* zinc-blende silicon carbide, As_C, net charge +1 per defect, number density 1 x 10^20/cm^3, scattering by free charge carriers excluded: PBEsol (partly with r2SCAN force constants) + T-matrix and Boltzmann transport (remark: the same calculation in r2SCAN missed its lab check on dopants that give free carriers; the defect's scattering is probably a little low; may not be converged in the phonon mesh) lattice thermal conductivity at 300 K (with only the defect's force-constant change) 333 W/(m K)